hexagonal trisodium antimonide in P6₃/mmc, no. 194, r2SCAN+rVV10 optimized structure
functional: PBEsol-1/2
calculated least direct gap: 1.81 eV
measured: band gap = 1.1 eV (hexagonal, n-type photocathode)